Simulation summary

Cu2LaMg in #225, biaxially strained by +2.4% in the (111) plane
functional: HSE
cell volume per atom: 21 Å^3/atom

LiScO2 in I41/amd
functional: r²SCAN
cell volume per atom: 10 Å^3/atom

CaRhNiSn2 in I-4m2
functional: GGA-PBEsol
cell volume per atom: 21 Å^3/atom

TaVMoRh in F-43m
functional: r²SCAN
cell volume per atom: 15 Å^3/atom

MgMnNi4Au2N2 in I4/mmm
functional: OFR2
remark: not the ground state
cell volume per atom: 12 Å^3/atom

Pt4AgTiCu4 in Pmmm
functional: HSE
cell volume per atom: 14 Å^3/atom

Ga3In3SSe5 in #8, biaxially strained by +0.5% in the (001) plane
functional: SevenNet-0+D3(BJ) (machine-learned potential)
cell volume per atom: 27 Å^3/atom

SrPtGe3 in I4mm, at 5 GPa
functional: r²SCAN
cell volume per atom: 20 Å^3/atom

NaIF2 in P63/mmc
functional: TM
cell volume per atom: 20 Å^3/atom

AuAgPt2 in #10
functional: EAM (force field)
cell volume per atom: 16 Å^3/atom

W3PN2 in R32
functional: GGA-PBEsol
cell volume per atom: 12 Å^3/atom

PdRb2H6 in #225
functional: LDA
cell volume per atom: 16 Å^3/atom

Na2RhO2F in P-3m1
functional: r²SCAN
cell volume per atom: 11 Å^3/atom

Ti8PbGe3 in Imm2, at 7.5 GPa
functional: r²SCAN+SOC
cell volume per atom: 16 Å^3/atom

SrCsSb in #129
functional: HSE
cell volume per atom: 49 Å^3/atom

W2MoNb in #123
functional: GGA-PBEsol
cell volume per atom: 16 Å^3/atom